According to r2SCAN+rVV10, an unsupported 5-cation-layer (111) slab cleaved from ferroelectric o-Hf₀.₅Zr₀.₅O₂ (Pca21) (polar axis c, Hf and Zr in alternate planes, in-plane lattice relaxed, with areas as cut, with 1 × (OH⁻ added on the positive face and H⁺ added on the negative face) per 45 Å² cell) (remark: not checked against measurements) has a cation layer 1 effective coordination number (layers numbered from the +P face) of 6.1, a cation layer 2 effective coordination number (layers numbered from the +P face) of 6.7, a cation layer 3 effective coordination number (layers numbered from the +P face) of 6.8, a cation layer 4 effective coordination number (layers numbered from the +P face) of 6.8 and a cation layer 5 effective coordination number (layers numbered from the +P face) of 5.9.
According to r2SCAN+rVV10, an unsupported 6-cation-layer HfO₂ (001) slab cleaved from the monoclinic P21/c phase (2×1 cell, bare, doped with 2 N for O and 1 O vacancy per 53 Å² cell, dopants in the second cation layer) (remark: not checked against measurements) has a mean number of cations bound to N of 4, an avg. bond length (N) of 2.145 Å, an average atoms-in-molecules (AIM) charge on nitrogen of -1.69 e, a d_min(N–V_O) of 2.25 Å, a shortest N–N distance of 5.42 Å and a shortest distance from O vacancy to N of 4.04 Å.
At the r2SCAN+rVV10 level, ZrO₂:Ba (Pca2₁, 6.25% cation-site substitution, 3.12% of O sites vacant for charge balance) ((001) film at -2% biaxial strain, one quasi-random Zr30Ba2O62 cell) shows a unit-cell volume per cation site of 33.63 Å^3, an average anion off-centering along the polar direction, relative to the fluorite sites of 0.319 Å and a mean biaxial stress (tension positive) of -8.2 GPa.
At the ωB97X-D3(BJ) level, gaseous ScCp (name: (cyclopentadienyl)scandium) shows a Hirshfeld atomic charge of Sc of 0.21 e, a total Hirshfeld charge of the cyclopentadienyl group of -0.21 e, an unpaired spin population on scandium from Hirshfeld analysis of 1.82 and a Hirshfeld spin on Cp of 0.18.
According to HSE06, the V(O)-V(In) associate in bixbyite In₂O₃ (charge 0, spin 1/2, on the In site with 6 O at a mean 2.19 Å, about C1 symmetry, nucleus: In with 6 O at 2.13 to 2.25 Å, 2.25 Å from the atom with the most spin) (remark: this charge is never the stable one; the sign means little, as η is near 1) has an e²Qq/h of ¹¹⁵In of 174 MHz and a nuclear quadrupole coupling asymmetry η of 0.99.
According to PBE0-D4//rev-vdW-DF2, solid C9H27ClSi4 (SMILES C[Si](C)(C)[Si](Cl)([Si](C)(C)C)[Si](C)(C)C) (molecular crystal, space group Pa-3, 8 formula units per primitive cell) (remark: the same calculation in rev-vdW-DF2 missed its lab check on differences between like compounds) has a magnitude of the static lattice energy (vibrations neglected) of 86.1 kJ/mol, a heat of sublimation at 298 K (approximated as static energy − 2RT) of 81.2 kJ/mol and a D4 contribution to ΔE_sub (static) of 98.2 kJ/mol.
At the r2SCAN+rVV10 level, the reaction SiH3CH3(g) → SiH3* + CH3* (dissociative adsorption) at neighbouring atoms of two dimers in one row (bare Si and bare Si) on 2×1-reconstructed Si(001), otherwise H-terminated (2.36 nm² cell) shows a zero-point energy correction to the activation energy from the adsorbed state of -0.03 eV, a ΔE_ZPE of the TS with respect to the separated reactants of -0.02 eV, a ZPE contribution to the adsorption energy of the precursor state before reaction of 0.01 eV and a zero-point vibrational energy (ZPVE) correction to the reaction energy of the product relative to the separated reactants of 0.03 eV.
At the B2GP-PLYP-D3(BJ)//ωB97X-D3(BJ) level, the gas-phase dissociative electron attachment e⁻ + OsO → Os⁻ + O (remark: not checked against measurements; a ground state's spin is unsure; lacks the spin-orbit correction) shows a 0 K thermochemical threshold energy of 4.28 eV.
At the transition-state theory on ωB97M-V//r2SCAN+rVV10 level, the reaction HCOOH → CH2O2(CH3)* (in which the surface's Si-C bond parts, with what it took from the surface in brackets) on methylated amorphous SiO₂ as a model for SiOCH, with 2.8 Si–CH₃ nm⁻² and 1.4 OH nm⁻² (1.45 nm² cell, gas at 10 Pa) (remark: r2SCAN+rVV10 missed its lab check on sticking probabilities; one patch of a glass that a learned potential made; the slab may have a lower form; with estimated vibrations) shows a log10(k/s⁻¹) from the adsorbed state at 250 °C of -19.4.
At the LC-ωPBE-D3(BJ)/SMD//B3LYP-D4 level, the breaking of the germanium-germanium bond in GeH₂(GeH₃)-GeH₃ (a molecular model of germanium) by the H₂F₃⁻ ion in water (3 further explicit waters, etchant at 1 mol/L, direct path with no adduct) (remark: this method missed its lab check) shows a reactant-complex free energy at 25 °C, referenced to the free reactants of 28.5 kJ/mol, a G(TS) − G(separated reactants) at 25 °C for forming Ge-F, breaking Ge-Ge and transferring 3 H of 162.9 kJ/mol and a G(product complex) − G(separated reactants) at 25 °C of 41.7 kJ/mol.
At the RPBE//r2SCAN+rVV10 level, the reaction O(surface) + 2 HBr(g) → 2 Br(surface) + H2O(g) on (1̄11) surface of monoclinic ZrO₂, bare at first, after ligand exchange of 5.3 O per nm² at a ratio of 2 Br per O (1.33 nm² cell) (remark: not checked against measurements; a rebuilt layer, which a real surface needn't reach) shows an integral reaction energy at this coverage, averaged from zero coverage of -0.19 eV and an avg. reaction energy, initial coverage 3.0 nm⁻², final coverage as stated of 0.56 eV.
According to r2SCAN ΔSCF on r2SCAN+rVV10 geometries, an O atom (bonded to 2 H, and to Ti of the surface) of intact adsorbed H2O on clean C54-TiSi₂(001) slab (coverage 0.64 per nm²) (remark: its lab check passed, but had no case like this; the thin slab distorts; the surface is metastable, as it has a lower form) has an O 1s core-electron binding energy (CEBE) from EF on a scale anchored to one measured line of 534.35 eV.
According to r2SCAN+rVV10, a pseudomorphic Au overlayer on V(100) (1 monolayer) (remark: the slab's magnetism may be an artefact) has a work function of 4.74 eV, a d_min between first-ML atoms and substrate V of 2.71 Å, a QTAIM (Bader) charge per atom of the first layer of -0.61 e, an absolute Hirshfeld spin moment per atom of the top layer of 0.10 μ_B and an εd − EF (top layer) of -4.40 eV.
At the r2SCAN+rVV10 level, a full inhibitor layer of aniline (bound by aniline + OH* → C6H6N* + H2O) on model ruthenium native oxide, disordered RuO₂ on Ru(0001), OH density 3.8 per nm² (1.57 nm² cell, 3.8 molecules per nm²) (remark: one patch of a glass that a learned potential made; sensitive to the site) shows a van der Waals surface coverage of 0.87, a diameter of the widest gap between adsorbed molecules of 1.6 Å and a mean z_top of the molecules above the surface of 4.5 Å.
At the r2SCAN+rVV10 level, rutile-type TiO₂ with 1 substitutional Al on the Ti sublattice and 1 interstitial H per 8-formula-unit cell (lowest arrangement found, (110) film at 0% biaxial strain, space group P1, the ideal rutile cell's axes a ≤ b) (remark: not checked against measurements; undoped rutile TiO2 comes out much too soft; includes local shifts around the defects) shows an average polar displacement of Ti along a of 0.041 Å, a b component of the average Ti polar displacement of 0.003 Å and a mean Ti polar displacement along the c axis of 0.048 Å.
At the RPBE//rev-vdW-DF2 level, AlH(N(CH3)2)2 adsorbed on Al-terminated RuAl(100) (remark: the same calculation in rev-vdW-DF2 missed its lab check) shows an energy of adsorption (negative = exothermic) of -1.96 eV and a formation energy w.r.t. Al(s) + CH₄(g) + NH₃(g) + H₂(g) of 2.60 eV.